HSEsol gives the (1 1 0) surface plane of Ca₂LaNi [P4mm] (10.0 Å film) (remark: doubtful: it includes the strain energy of another functional's geometry) a surface energy of 0.60 J/m2.